crystal, symmetry, case, theory, calculated band gap [eV], experimental value
tetragonal YCo2Si2, "I4/mmm, no. 139", "(100) surface plane, 3.8 Å thick film", PBEsol+DMFT, 0.00, -
rutile SnO2, P42/mnm, "(101) surface, 10.7 Å film", HSEsol, 2.23, bulk SnO2 (P42/mnm): band gap = 3.47 eV (298 K)
Al3PAs2, I-4m2, "(100) surface, 7.9 Å film", HSE12, 2.07, -
titanium trialuminide, -, "(111) thin film, roughly 11 angstroms thick", HSE06, 0.00, -